DFT results

Si(110), with one H on each top Si atom, etch step (*Si)(*SiH)2Si• + SF6(g) → (*Si)(*SiH)2SiF + SF5(g) (the dangling bond taking F from SF6), 1.25 nm² cell
functional: r2SCAN+rVV10
remark: this method missed its lab check on barriers; semilocal DFT tends to lower or remove radicals' barriers
activation energy from the adsorbed state: 0.31 eV
barrier height relative to the separated reactants: 0.13 eV
E(TS) − E(adsorbed products): 1.93 eV
ΔE_overall (maximum of later-state minus earlier-state energy, incl. desorption): 0.31 eV

α-cristobalite SiO2(101) with 4.9 single silanols per nm², reaction O-Cu(acac)* + N2H4 → O-Cu(NHNH2)* + Hacac (co-reactant's ligand exchange; following O-H* + Cu(acac)2 → O-Cu(acac)* + Hacac; the grafted Cu is bonded to one O of the surface), 1.63 nm² cell
functional: RPBE//r2SCAN+rVV10
remark: r2SCAN+rVV10 missed its lab check on barriers
activation energy from the adsorbed state: 1.20 eV
transition state energy with respect to the isolated reactants: 0.62 eV
reverse activation barrier measured from the adsorbed final state: 0.10 eV
ΔE‡_overall, largest rise from any state to a subsequent one, desorption step included: 1.20 eV

amorphous-phase Al2O3, θ(F) = 7.2 nm⁻², ligand transfer F* + Si(CH3)3(NMe2) → NMe2* + SiF(CH3)3, which hands NMe2 to a top Al atom (originally bonded to 2 O and 2 F), 1.11 nm² cell
functional: ωB97M-V//r2SCAN+rVV10
remark: r2SCAN+rVV10 missed its lab check on barriers; a higher saddle may lie on the way; one patch of a glass that a learned potential made; the surface is metastable, as it has a lower form
activation energy from the adsorbed state: 1.09 eV
TS energy relative to separated reactants: -0.23 eV
reverse reaction barrier with the products still adsorbed: 0.29 eV
max_(i<j) (Ej − Ei) along the reaction path, including desorption: 1.18 eV

β-Si3N4(0001) slab capped with 6.0 NH2/nm² and 6.0 NH/nm², etch step (*N)GeF3 + HF(g) → *NH + GeF4(g) (HF breaking the last Ge-N back bond; once the site has reacted with 2 HF; Ge in place of the reacting Si atom; the site also has a dative bond to *NH; the site also has a dative bond to *NH2), 1.50 nm² cell
functional: rev-vdW-DF2//r2SCAN+rVV10
remark: r2SCAN+rVV10 missed its lab check on barriers; a higher saddle may lie on the way; other bonds change too; the reference surface relaxed to a lower form
activation energy from the adsorbed state: 1.60 eV
barrier height relative to the separated reactants: 0.93 eV

vitreous ZnSnO3, reaction Zn-O + NH3 → Zn-NH2 + H-O of one molecule with one Zn-O bond, at one 1.92 Å bond picked for a low transition state, with the attacked Zn bonded to 4 O, and the leaving O to 2 Zn and 1 Sn at angles of 123° and 125° to the bond
functional: r2SCAN+rVV10
remark: barely checked against measurements; a learned potential made the glass; other bonds change too; probably about 0.2 eV too low, to judge by coupled cluster on molecules; the search is unsure in glasses with a metal; includes the molecule's move from another atom, where it may react more easily; the attacked bond doesn't fully break
activation energy Ea from the lowest-energy pre-reaction state at the bond: 0.72 eV

Ge(111), with one H on each top Ge atom, etch step (*Ge)SiF3 + HCl(g) → *GeH + SiClF3(g) (HCl breaking the last Si-Ge back bond), 1.25 nm² cell
functional: r2SCAN+rVV10
remark: this method missed its lab check on barriers
activation energy from the adsorbed state: 1.44 eV
barrier height relative to the separated reactants: 1.25 eV
E(TS) − E(adsorbed products): 2.01 eV
ΔE_overall (maximum of later-state minus earlier-state energy, incl. desorption): 1.44 eV

bare InP(110), etch step CH2F2(g) → CH2F (on 1 P) + F (on 1 In) (CH2F2 breaking its C-F bond), 1.47 nm² cell
functional: ωB97M-V//r2SCAN+rVV10
remark: not checked against measurements
activation energy from the adsorbed state: 1.14 eV
TS energy relative to separated reactants: 0.71 eV
backward reaction barrier: 1.78 eV
overall energy barrier (largest energy rise from any state to any later state): 1.14 eV

amorphous InGaZnO4 surface bearing 6.9 OH per square nanometre, etch step *Zn + *OH + HF(g) → *Zn-F + H2O(g) (HF turning OH into H2O, with its F going to Zn), 1.16 nm² cell
functional: r2SCAN+rVV10
remark: not checked against measurements; one patch of a glass that a learned potential made; the saddle covers only part of the step; the surface is metastable, as it has a lower form
activation energy from the adsorbed state: 0.03 eV
TS energy relative to separated reactants: -0.94 eV
reverse reaction barrier with the products still adsorbed: 0.39 eV

hydrogenated amorphous silicon carbide (SiC:H) with 42% H (modelled as Si40C44H60), reaction Si-H + H2S → Si-SH + H2 of one molecule with one Si-H bond, at the bond with the lowest transition state found
functional: r2SCAN on r2SCAN+rVV10 geometries
remark: barely checked against measurements; the glass is a bond-switching model; probably about 0.2 eV too low, to judge by coupled cluster on molecules
activation energy Ea from the lowest-energy pre-reaction state at the bond: 1.50 eV

m-HfO2(-111) surface with mixed hydroxylation, 2.3 bridging and 2.3 terminal OH per nm², reaction O-H* + HfCl4 → O-HfCl3* + HCl (first ligand exchange), 1.31 nm² cell
functional: RPBE//r2SCAN+rVV10
remark: r2SCAN+rVV10 missed its lab check on barriers; other bonds change too
Ea, largest rise from a local minimum to a saddle point: 0.94 eV

fluorinated (010)-oriented beta-phase Ga2O3, fluorine areal density 11.6×10¹⁴ cm⁻², ligand transfer F* + B(CH3)3 → CH3* + BF(CH3)2, which hands CH3 to a top Ga atom (originally bonded to 3 F and 2 O), 1.37 nm² cell
functional: HSE06-D3(BJ)//r2SCAN+rVV10
remark: r2SCAN+rVV10 missed its lab check on barriers; the surface is metastable, as it has a lower form
activation energy from the adsorbed state: 0.30 eV
TS energy relative to separated reactants: -0.19 eV
reverse reaction barrier with the products still adsorbed: 1.47 eV
max_(i<j) (Ej − Ei) along the reaction path, including desorption: 0.99 eV

LiF(100), ligand transfer F* + SiH2Cl2 → Cl* + SiH2FCl, which hands Cl to a top Li atom (originally bonded to 5 F), 1.18 nm² cell
functional: ωB97M-V//r2SCAN+rVV10
remark: r2SCAN+rVV10 missed its lab check on barriers; a higher saddle may lie on the way; a lower path may exist; the saddle may be that of another motion
activation energy from the adsorbed state: 1.07 eV
TS energy relative to separated reactants: 0.73 eV
reverse reaction barrier with the products still adsorbed: 1.33 eV
max_(i<j) (Ej − Ei) along the reaction path, including desorption: 1.07 eV

vitreous Nb2O5, reaction Nb-O + NH3 → Nb-NH2 + H-O of one molecule with one Nb-O bond, at one 2 Å bond picked as typical, with the attacked Nb bonded to 6 O, and the leaving O to 2 Nb at an angle of 148° to the bond
functional: r2SCAN on r2SCAN+rVV10 geometries
remark: barely checked against measurements; a learned potential made the glass; other bonds change too; probably about 0.2 eV too low, to judge by coupled cluster on molecules; the search is unsure in glasses with a metal; includes the molecule's move from another atom, where it may react more easily; the attacked bond doesn't fully break
activation energy Ea from the lowest-energy pre-reaction state at the bond: 2.39 eV

bare InN(0001)-2×2 surface with In adatoms, reaction B(C2H5)3(g) → B(C2H5)2* + C2H5* (dissociative adsorption; B(C2H5)2 goes to the In adatom and C2H5 to the In rest atom) at an adatom and the nearest rest atom (bare In and bare In), 1.30 nm² cell
functional: HSE06-D3(BJ)//r2SCAN+rVV10
remark: r2SCAN+rVV10 missed its lab check on barriers; its electronic state is in doubt; the path was followed in a higher electronic state; the surface has already gained unpaired spins
activation energy from the adsorbed state: 1.08 eV
overall activation energy, largest rise from any state to a later one: 1.08 eV

Si0.5Ge0.5(100)-(2×1), with one Cl on each dimer atom, etch step (*Ge)(*Si)GeCl2 → the surface without it + GeCl2(g) (GeCl2 leaving; once the site has reacted with 1 HCl), at the Ge that starts bonded to Cl at 2.17, Cl at 2.18, Si at 2.41 and Ge at 2.45 Å, whose 2.41 Å bond breaks, whose 2.45 Å bond breaks, 1.22 nm² cell
functional: rev-vdW-DF2//r2SCAN+rVV10
remark: r2SCAN+rVV10 missed its lab check on barriers; includes the strain of a crowded layer; one random arrangement of the alloy
energy barrier: 1.09 eV
activation energy Ea of the reverse reaction from an intermediate: 0.71 eV
ΔE_overall (maximum of later-state minus earlier-state energy, incl. desorption): 1.31 eV

clean TiO2-terminated (001) surface of tetragonal SrTiO3, etch step *TiCl + HCl(g) → *TiCl-Cl + H (on 1 O) (HCl splitting its H-Cl bond; once the site has reacted with 1 HCl), 1.21 nm² cell
functional: ωB97M-V//r2SCAN+rVV10
remark: not checked against measurements; a higher saddle may lie on the way; the saddle covers only a later part of the step; the saddle may be that of another motion
activation energy from the adsorbed state: 0.32 eV
TS energy relative to separated reactants: -0.44 eV

GaN(10-10) with every surface Ga capped by one NH2 and every surface N by one H, reaction N-GaMe2* + NH3 + NH3 → N-GaMe(NH2)* + CH4 + NH3 (co-reactant's ligand exchange; following N-H* + GaMe3 → N-GaMe2* + CH4; the grafted Ga is bonded to one N and one NH2 of the surface), 0.99 nm² cell
functional: r2SCAN+rVV10
remark: this method missed its lab check on barriers; a higher saddle may lie on the way; a lower path may exist
activation energy from the adsorbed state: 2.36 eV
ETS relative to the separated reactants: 1.39 eV
E(TS) − E(adsorbed products): 2.15 eV

clean MgO(100) surface, etch step CCl4(g) → CCl3 (on 2 Mg) + Cl (on 2 Mg), where the CCl3 is held only through its Cl, with no bond from its C to the surface (CCl4 breaking its C-Cl bond), 1.41 nm² cell
functional: RPBE//r2SCAN+rVV10
remark: not checked against measurements; the saddle may be that of another motion
activation energy from the adsorbed state: 1.52 eV
barrier height relative to the separated reactants: 1.78 eV
overall activation energy (maximum energy increase from any state to any subsequent state): 1.78 eV

AlN(10-10) with each topmost Al capped by one OH and each topmost N by one H, etch step *Al + *NH + HF(g) + HF(g) → *Al-F + *NH-H + HF(g) (HF splitting its H-F bond over Al and NH, with a second HF as the proton's relay), 0.93 nm² cell
functional: rev-vdW-DF2//r2SCAN+rVV10
remark: not checked against measurements; a higher saddle may lie on the way; other bonds change too; the saddle covers only a later part of the step; the surface is metastable, as it has a lower form
activation energy from the adsorbed state: 0.74 eV
barrier height relative to the separated reactants: -0.72 eV
ΔE_overall (maximum of later-state minus earlier-state energy, incl. desorption): 1.40 eV

hydroxylated wurtzite ZnO(0001) with 5.6 bridging OH/nm², reaction O-H* + SiH3(NiPr2) → O-SiH3* + HNiPr2 (first ligand exchange), 1.08 nm² cell
functional: r2SCAN+rVV10
remark: this method missed its lab check on barriers; a barrierless path may exist; a higher saddle may lie on the way; other bonds change too; the polar slab has an unscreened field
activation energy from the adsorbed state: 0.30 eV

bare m-ZrO2(001), etch step (*Cl)3(*O)(*OH)ZrCl → the surface without it + ZrCl4(g) (ZrCl4 leaving; once the site has reacted with 4 HCl), 1.07 nm² cell
functional: r2SCAN+rVV10
remark: not checked against measurements; the products lie above the transition state; the saddle covers only part of the step; the surface is metastable, as it has a lower form
energy barrier: 1.97 eV
ΔE_overall (maximum of later-state minus earlier-state energy, incl. desorption): 2.65 eV

adsorbate-free Pt(111), reaction C5H5* → C5H4* + H* (ligand's decomposition on a metal; following CpH → C5H5* + H), 1.07 nm² cell
functional: RPBE//r2SCAN+rVV10
remark: its electronic state is in doubt
activation barrier: 1.33 eV
backward reaction barrier: 0.47 eV

diamond(100)-(2×1), with one F on each dimer atom, etch step (*C)2(*CF)CF + F(g) → (*C)(*CF)CF2 + *C• (F• breaking the C-C back bond), 1.01 nm² cell
functional: HSE06-D3(BJ)//r2SCAN+rVV10
remark: this method missed its lab check on barriers; semilocal DFT tends to lower or remove radicals' barriers
activation energy from the adsorbed state: 3.26 eV
TS energy relative to separated reactants: 3.23 eV
backward reaction barrier: 1.25 eV